First-principles data

According to LAK on r2SCAN geometries, a Ga atom (bonded to 4 O; 3.58 Å from the defect) at an O vacancy (charge +2; the missing O was bonded to 1 In, 1 Ga and 2 Zn; nearest metals Zn at 2.1 Å, In at 2.2 Å, Zn at 2.3 Å, Ga at 2.6 Å and Ga at 3.6 Å) in non-crystalline InGaZnO4 formed by cooling at 3 kelvin per picosecond (remark: such values missed their lab check; a learned potential made the glass; includes a lasting rearrangement of the glass) has a ⁷¹Ga quadrupole coupling C_Q (eQV_zz/h) of -6.3 MHz. According to HSE06 on r2SCAN geometries, a Ga atom (bonded to 5 O; 2.56 Å from the defect) at interstitial H (charge -1; as a hydroxyl; nearest metals Zn at 2.5 Å, Ga at 2.5 Å, Ga at 2.6 Å, Ga at 2.8 Å and Ga at 3.2 Å) in amorphous In-Ga-Zn oxide (In:Ga:Zn = 2:3:1) (remark: such values missed their lab check; a learned potential made the glass; metals trap two of the electrons, and in HSE06 such forms are almost never as stable as charge +1) has a ⁷¹Ga quadrupole coupling C_Q (eQV_zz/h) of -7.7 MHz. At the DFT-r2SCAN level, a Ga atom (neighbours O at 1.79, 1.85, 1.86 and 1.99 Å; nearest metal Zn at 2.88 Å; 2.07 Å from the defect) at an O vacancy (charge +2; the missing O was bonded to 1 In, 1 Ga and 1 Zn; nearest metals Ga at 2.1 Å, Zn at 2.1 Å, In at 2.3 Å, In at 3.7 Å and In at 3.8 Å) in amorphous InGaZnO_x (In/Ga/Zn molar ratio 2/1/1) (remark: such values missed their lab check; a learned potential made the glass) shows a ⁷¹Ga quadrupole coupling C_Q (eQV_zz/h) of 38.3 MHz and an asymmetry parameter η of the electric field gradient tensor of 0.42. At the DFT-r2SCAN level, a Ga atom (bonded to 4 O; 3.73 Å from the defect) at interstitial H (charge -1; as H on metal; nearest metals In at 1.8 Å, Ga at 2.7 Å, In at 2.9 Å, Ga at 3.3 Å and Ga at 3.7 Å) in amorphous In-Ga-Zn oxide (In:Ga:Zn = 2:2:1) (remark: such values missed their lab check; a learned potential made the glass; usually not the lowest form at this charge; includes a lasting rearrangement of the glass) shows a ⁷¹Ga quadrupole coupling C_Q (eQV_zz/h) of 9.1 MHz and an asymmetry parameter η of the electric field gradient tensor of 0.51.